Calculated properties

Q: What does harmonic transition-state theory on rev-vdW-DF2 give for the reaction MoBr4* → MoBr3* + Br* on Mo(110) precovered with 10.7 H per nm² (1.12 nm² cell) (remark: this method missed its lab check on clean surfaces' barriers; it may split as it lands; may be too fast, as any rise to the separated fragments isn't counted)?
A: The log10 of the forward rate constant in s⁻¹ (200 °C) is 5.5, the log10 of the forward rate constant in s⁻¹ (300 °C) is 6.7 and the log10 of the forward rate constant in s⁻¹ (400 °C) is 7.5.

Q: What does r2SCAN give for an O vacancy with added OH near the interface of nitrided SiO2 on the polar faces of 4H-SiC (0.9 Å into the amorphous SiO2 from interface 1, the Si face, (0001), of 4H-SiC against nitrided SiO2) (remark: one site in one model; this method missed its lab check)?
A: The O-H bond length (charge state +1) is 0.977 Å, the harmonic O-H stretch wavenumber (charge state +1) is 3581 cm-1, the anharmonic O-H stretch wavenumber (charge state +1) is 3389 cm-1, the harmonic O-D stretch wavenumber (charge state +1) is 2607 cm-1 and the anharmonic O-D stretch wavenumber (charge state +1) is 2505 cm-1.

Q: What does transition-state theory with Eckart tunneling on ωB97M-V//ωB97X-D3(BJ) give for the oxidative addition of CH3OH to Ru(cod)(CO)2 in the gas phase, giving RuH(CH3O)(cod)(CO)2 (cod: 1,5-cyclooctadiene) (remark: this method missed its lab check on rates; may be far slower at low pressure)?
A: The log10 of the reaction probability per collision (100 °C, high-pressure limit) is -14.0, the log10 of the reaction probability per collision (200 °C, high-pressure limit) is -12.5, the log10 of the reaction probability per collision (300 °C, high-pressure limit) is -11.4 and the log10 of the reaction probability per collision (400 °C, high-pressure limit) is -10.6.

Task: estimate the PBE0-D3(BJ) on r2SCAN+rVV10 geometries result for the reaction Ge-S + HCl → Ge-Cl + H-S of one molecule with one Ge-S bond in amorphous GeS2 (at one 2.15 Å bond picked for a low transition state, with the attacked Ge bonded to 3 S, and the leaving S to 2 Ge at an angle of 105° to the bond) (remark: a learned potential made the glass).
Answer: calculated gap of the cell at Γ (before the molecule comes) 2.79 eV

Task: estimate the r2SCAN result for an extra B atom in amorphous TaN (in one cell, at the highest saddle of the easiest endless path, with nearby atoms N 2.02, N 2.09, Ta 2.14, Ta 2.20, Ta 2.21, Ta 2.36, Ta 2.43 Å away, without zero-point energy) (remark: not checked against measurements; for H in metallic glasses such barriers are mostly above the measured ones; a learned potential made the glass).
Answer: activation energy of permeation (per atom, from α-rhombohedral B) 2.41 eV

Q: What does r2SCAN+rVV10//rev-vdW-DF2 give for the reaction HCOOH* → HCO* + OH* on Ru(0001) precovered with 1.3 dmpd per nm² (1.59 nm² cell, dmpd: 2,4-dimethylpentadienyl) (remark: not checked against measurements; an adsorbed state may be short-lived)?
A: The reaction energy (each species adsorbed separately) is -0.60 eV.

Task: estimate the LAK on r2SCAN geometries result for an O atom (bonded to 1 In, 1 Ga and 1 Zn; to 1 In, 1 Ga and 2 Zn without the defect; 2.86 Å from the defect) at an O vacancy holding one H (charge +1; as H on metal; the missing O was bonded to 1 In and 2 Zn; nearest metals Zn at 1.7 Å, Zn at 1.7 Å, Zn at 2.8 Å, In at 3.0 Å and In at 3.3 Å) in amorphous phase of In-Ga-Zn-O with 1:1:4 cation stoichiometry (remark: such values missed their lab check; a learned potential made the glass; includes a lasting rearrangement of the glass).
Answer: quadrupole coupling C_Q of ¹⁷O 3.29 MHz

Q: What does r2SCAN with a full core hole give for an O atom (neighbours Ga at 1.82 Å (which has 4 O), Ga at 1.84 Å (4 O), Zn at 1.97 Å (3 O); 2.66 Å from the defect) at an O vacancy (charge 0; the missing O was bonded to 2 Ga and 2 Zn; nearest metals Ga at 1.2 Å, Zn at 1.8 Å, Zn at 1.9 Å, Ga at 2.6 Å and Ga at 2.9 Å) in low-density amorphous InGaZnO4 (5.53 g/cm³) (remark: such values missed their lab check; a learned potential made the glass)?
A: The shift of the onset of the O K-edge absorption (relative to the same atom without the defect) is 0.03 eV and the shift of the centroid of the O K-edge absorption (relative to the same atom without the defect) is -0.12 eV.

Task: estimate the r2SCAN result for a Zn atom (bonded to 4 O; 3.90 Å from the defect) at interstitial H (charge +1; as a hydroxyl; nearest metals Zn at 2.3 Å, Zn at 2.5 Å, Zn at 2.5 Å, Zn at 2.6 Å and Zn at 2.7 Å) in amorphous GaZnO_x (Ga/Zn = 1/5) (remark: not checked against measurements; a learned potential made the glass; without the cell's charged background, about 0.2 eV higher per unit of positive charge; with the core hole its sign may differ).
Answer: initial-state Zn 1s binding-energy shift (relative to its element's mean in the defect-free film) -0.08 eV and initial-state Zn 1s binding-energy shift (relative to the same atom without the defect) 0.07 eV

Task: estimate the r2SCAN+rVV10 result for an orthorhombic (Pca2_1) Hf0.5Zr0.5O2(001) ferroelectric capacitor with W(110) electrodes at zero bias (8 cation planes thick, ordered alloy, bcc W strained to fit the film, abrupt single-domain model, polarization counted from cubic fluorite, with Mo in place of all the outermost cations and 1 O added for each outermost cation at its top interface, polarized away from the top interface) (remark: not checked against measurements; sensitive to spin).
Answer: out-of-plane electric field in the film (negative if it opposes the polarization) -0.9 MV/cm

Q: What does ωB97M-V/C-PCM//B3LYP-D4 give for the aqueous oxidation of the Si-B bond of SiH2(OH)-BH3⁻ (a cluster model of boron-doped silicon) by H2O2 with HF (3 further explicit waters, etchant at 1 mol/L, its parts already together, one-step oxidation) (remark: this method missed its lab check; another of the molecules may react from a side branch more easily; B3LYP-D4 and ωB97M-V disagree, so the saddle may be misplaced; probably too high, as this functional overestimates saddles with a long O-O bond)?
A: The Gibbs energy barrier at 25 °C (largest rise from the reactants or any minimum reached first) is 124.5 kJ/mol and the log10 of the Eyring rate per bond in s⁻¹ (25 °C, 1 mol/L of preassociated etchant) is -9.0.

Q: What does LAK on r2SCAN geometries give for an O vacancy with one H 3.0 Å away (charge 0; as a hydroxyl; the missing O was bonded to 1 In and 2 Ga; the metals nearest to the vacant site are Ga at 1.4 Å, In at 1.7 Å, Ga at 1.7 Å, Ga at 3.3 Å and Ga at 3.4 Å) in amorphous phase of In-Ga-Zn-O with 1:4:1 cation stoichiometry (remark: not checked against measurements; a learned potential made the glass; it may ionize in a larger cell)?
A: The standard deviation of the whole ESR pattern from In, Ga and H hyperfine splittings is 442.4 mT, the standard deviation of the whole ESR pattern from In, Ga and H hyperfine splittings (without the nucleus that adds most) is 81.1 mT and the participation ratio of the spin (as a share of a cell of about 170 atoms) is 0.040.

Task: estimate the CCSD(T)//ωB97X-D3(BJ) result for the gas-phase addition reaction of WO2Cl2 with H2S giving WO(OH)(SH)Cl2 (remark: not checked against measurements; its basis overbinds saddles with such heavy atoms, so the barrier is probably too low).
Answer: activation enthalpy at 298 K (from separated reactants, singlet path) 72.1 kJ/mol

Task: estimate the r2SCAN with HSE06 band edges result for Ru on Ga's site in Ga7AlAs8 (space group F-43m) (an ordered alloy, on the 4a site with 4 As neighbours at a mean 2.46 Å, in the growth that favours it most, with chemical potentials relative to the elements of -0.6 eV for Ru and -0.53 eV for Ga) (remark: the defect may not keep this charge in a larger cell; not checked against measurements).
Answer: formation energy with Fermi level at valence band top (charge -2) 5.45 eV

Task: estimate the PBEsol on HSE06 geometries result for S on N's site next to a vacancy of Ga in wurtzite GaN (space group P63mc) (charge -1, spin 1/2, about C1 symmetry, nucleus: N with 3 Ga at 1.93 to 1.94 Å, with the most spin).
Answer: isotropic ¹⁴N hyperfine coupling a 22.2 MHz, axial ¹⁴N hyperfine coupling b (A∥ = a + 2b) 27.7 MHz, quadrupole coupling eQVzz/h of ¹⁴N 2.06 MHz and net spin on the atom (in its Voronoi cell) 0.608 electrons

Task: estimate the r2SCAN+rVV10 result for the band of the Si-O stretch of O bonded to Hf and Si (mixed with the Hf-O stretch of O bonded to Hf and Si; one mode per cell) at the reacting site before the step O-HfCl3* + H → O-HfCl2* + HCl (earlier: HfCl4 binds at O-H and loses Cl as HCl) on hydroxylated α-cristobalite SiO2(101) (single silanols, 4.9 OH/nm²) (1.6 nm² cell) (remark: such values missed their lab check in r2SCAN+rVV10).
Answer: harmonic wavenumber 1029 cm-1 and harmonic wavenumber with D in place of H 1031 cm-1

Task: estimate the RPBE//r2SCAN+rVV10 result for the reaction O(surface) + 2 HBr(g) → 2 Br(surface) + H2O(g) on rearranged form of bare monoclinic ZrO2(001), after replacing 5.6 O per nm² by 2 Br each (1.07 nm² cell) (remark: not checked against measurements; a rebuilt layer, which a real surface needn't reach).
Answer: mean reaction energy (from zero up to this coverage) -0.43 eV and mean reaction energy (from 2.8 per nm² up to this coverage) 0.06 eV

Task: estimate the RPBE ΔSCF on r2SCAN+rVV10 geometries result for a Cl atom (bonded to 3 Ir of the surface) of reacted MoOCl4 (split into Cl3MoO (on Ir and O) and Cl (on Ir)) on p(2×2)-O/Ir(111) (0.25 ML, fcc hollow) (coverage 0.98 per nm²) (remark: not checked against measurements; other products may be lower).
Answer: core-level Cl 2p3/2 binding-energy shift (relative to Cl bonded to Mo in gaseous MoOCl4, after adding the adsorbate-free surface's work function) -1.61 eV

Q: What does LAK on r2SCAN geometries give for an In atom (with a share of the trapped electrons; neighbours O at 2.12, 2.37, 2.39, 2.40 and 2.50 Å; nearest metal Zn at 2.70 Å; 2.66 Å from the defect) at interstitial H (charge -1; as a hydroxyl; nearest metals Zn at 2.5 Å, Zn at 2.5 Å, In at 2.7 Å, Ga at 2.7 Å and Zn at 3.2 Å) in amorphous phase of In-Ga-Zn-O with 2:1:3 cation stoichiometry (remark: such values missed their lab check, which had only other elements; a learned potential made the glass; it may ionize in a larger cell; metals trap two of the electrons, and in HSE06 such forms are almost never as stable as charge +1)?
A: The quadrupole coupling C_Q of ¹¹⁵In is -229 MHz and the field-gradient asymmetry η is 0.38.

Task: estimate the HSE06 on r2SCAN geometries result for a Ga atom (bonded to 4 O at 1.83 to 1.90 Å) in amorphous InGaO_x (In/Ga = 1/1) (defect-free, quenched sample 8) (remark: such values missed their lab check; a learned potential made the glass; the sign means little, as η is near 1).
Answer: quadrupole coupling C_Q of ⁷¹Ga -10.1 MHz

Q: What does CCSD(T)//ωB97X-D3(BJ) give for Ta(CH3)3Cl2 + GeH4 → TaH(CH3)2Cl2 + GeH3CH3 (gas-phase ligand exchange) (remark: not checked against measurements)?
A: The reaction enthalpy at 298 K is 10.2 kJ/mol.

Q: What does HSE06//r2SCAN+rVV10 give for the removal of one surface atom as CF(g) on diamond(100)-(2×1), with one H on each dimer atom, after replacing 7.9 H per nm² by F (1.01 nm² cell) (remark: not checked against measurements; an upper bound)?
A: The removal energy (at the easiest site found, with any ligands taken from the surface) is 9.43 eV.

Task: estimate the r2SCAN ΔSCF on r2SCAN+rVV10 geometries result for a surface O atom (bonded to 3 In, and to Hf of the adsorbate; 0.2 Å below the adsorbate-free surface's top heavy atom) beside intact adsorbed HfCp(NMe2)3 on clean bixbyite In2O3(111) surface (coverage 0.56 per nm²) (remark: its lab check passed, but had no case like this; at best metastable, as a reacted form is lower).
Answer: core-level O 1s binding energy (from the vacuum level of the adsorbate-free surface, calibrated to one measured line) 535.12 eV, core-level O 1s binding-energy shift (relative to the substrate's own line) 0.18 eV, initial-state part of the O 1s shift (relative to the substrate's own line) 0.11 eV and final-state (screening) part of the O 1s shift (relative to the substrate's own line) 0.07 eV

Q: What does LAK on r2SCAN geometries give for an O atom (bonded to 3 Ga; 2.84 Å from the defect) at an O vacancy holding one H (charge +1; as H on metal; the missing O was bonded to 3 Ga; nearest metals Ga at 1.8 Å, Ga at 2.2 Å, Ga at 2.3 Å, Ga at 3.1 Å and Ga at 3.6 Å) in amorphous Ga2O3 (remark: such values missed their lab check; a learned potential made the glass)?
A: The quadrupole coupling C_Q of ¹⁷O is 5.97 MHz.